rev-vdW-DF2 gives the band of the C-H stretch of CH bonded to two C and Co (5 modes per cell) at the reacting site after the step CoCp(CO)2 → Co(C5H5)(CO)* + CO* on clean (111) surface of rhodium (1.0 nm² per periodic cell) (remark: the product may have lower forms) a mean bond distance of the stretching bonds of 1.089 Å.

PBEsol gives the band of the W-F stretch of F bonded to W (the higher in wavenumber of 2 such; one mode per cell) at the reacting site after the step O-H* + O-WF5* → (O)2WF4* + HF (earlier: WF6 binds at O-H and loses F as HF) on amorphous InGaZnO4 surface model (OH coverage = 6.9 nm⁻²) (1.2 nm² per periodic cell) (remark: one small patch, and a learned potential made the glass; the product may have lower forms) a mean bond distance of the stretching bonds of 1.856 Å.

rev-vdW-DF2 gives the band of the Al-O stretch of OH bonded to Al (mixed with the antisymmetric Al-O stretch of OH bonded to three Al; the 3rd highest in wavenumber of 3 such; one mode per cell) on amorphous Al2O3 surface model (OH coverage = 7.2 nm⁻²) (1.1 nm² per periodic cell) (remark: one small patch, and a learned potential made the glass) a mean bond distance of the stretching bonds of 1.812 Å.

PBEsol gives the band of the symmetric C-H stretch of CH3 bonded to Si (2 modes per cell) at the reacting site after the step O-H* + SiMe3(NEt2) → O-SiMe2(NEt2)* + CH4 on Q³ α-cristobalite SiO2(101) surface (4.9 SiOH nm⁻²) (1.6 nm² per periodic cell) (remark: the product may have lower forms) a mean bond distance of the stretching bonds of 1.104 Å.